Calculated properties

La₅Se₄Zn (I4/m) by r2SCAN+rVV10 -> electronic DOS at the Fermi energy 0.49 per eV per atom